First-principles data

Within HSE06 on r²SCAN+rVV10 geometries, a free-standing (100) film of 4 cation layers cut from polar orthorhombic (Pca21) ZrO2 (polar axis c, with 2 × (O replaced by 2 F) on each face per 26 Å² cell) (remark: not checked against measurements; the bare film is only metastable) is found to have an energy change from the bare film (per O replaced by 2 F, taking up HF and giving off H2O, negative if favorable) of -2.295 eV and a change in ionisation energy from the bare film (from the bulk band edge, mean of both faces) of 1.61 eV.